Simulation summary

Al2AsSb (P-4m2) (-1.2% uniaxial strain along [001]) was studied in DFT-LDA, where its calculated band gap equals 0.7 eV.